optB88-vdW run on ZrTi3O8 (Cm) (remark: doubtful: it includes the strain energy of another functional's geometry) finished: energy of mixing from TiO2 and ZrO2 in the C2/m structure = 15.48 meV/atom